We ran MS0 on GaAlPSb (space group Pmm2) (+3% biaxial strain in the (010) plane) (remark: doubtful: the gap is so narrow that the bands may be crossed or inverted) and found that its computed band gap is 0.08 eV.
We ran GGA-PBEsol on BeHgMnSe3 (space group #44) (on the lattice of BeHgCdSe3) and found that its computed band gap is 0.00 eV.
When CdPSb (space group #1) is calculated with optB86b-vdW, the computed band gap is 0.19 eV.
When BiO2S2Sb (space group #63) is calculated with MACE-MPA-0 (machine-learned potential), the bulk modulus is 92 GPa.
When Au2Hg2Sc2TeS5 (space group P1) is calculated with GGA-PBEsol, the formation energy is -0.69 eV per atom.
When NiCuIn (space group Amm2) is calculated with rVV10, the density of states within about 0.2 eV of the Fermi level is 0.453 states/eV per atom.
When CdHg2STe2 (space group #21) is calculated with HSE, the volume is 28.5 Å³ per atom.
When Mo4Nb3Ni (space group #123) is calculated with HSEsol, the computed band gap is 0.00 eV.
We ran SCAN on CdMgO2 (space group #59) (remark: doubtful: it includes the strain energy of another functional's geometry) and found that its formation energy is -2.09 eV per atom.
When Au2AgZn (space group P4/mmm) is calculated with WC, the density of states within about 0.2 eV of the Fermi level is 0.272 states/eV per atom, the mean Fermi velocity is 11.83 10⁵ m/s, the elastic constant C11 is 178.8 GPa, the elastic constant C12 is 123.6 GPa, the elastic constant C13 is 143.3 GPa and the elastic constant C33 is 152.7 GPa.
When GeO4Zr (space group #65) (-0.75% biaxial strain in the (001) plane) is calculated with WC, the computed band gap is 1.40 eV.
We ran rev-vdW-DF2 on MgV2O6 (space group C2/m) (-2.4% biaxial strain in the (010) plane) and found that its computed band gap is 2.68 eV.